First-principles data

r²SCAN predicts that an In atom (bonded to 7 O; to 6 O without the defect; 3.41 Å from the defect) at an O vacancy with two H 3.9 and 4.1 Å away (charge 0; as two H on metals; the missing O was bonded to 3 Ga; the metals nearest to the vacant site are Ga at 2.1 Å, Ga at 2.1 Å, Ga at 2.8 Å, Ga at 2.9 Å and Ga at 2.9 Å) in a-In-Ga-O (cation ratio In:Ga = 1:5) (remark: not checked against measurements; a learned potential made the glass; includes a lasting rearrangement of the glass; with the core hole its sign may differ) has an initial-state In 1s binding energy relative to the average for indium in the defect-free film of 0.53 eV and an In 1s binding energy shift without final-state effects, relative to the same atom in the absence of the defect of 0.09 eV.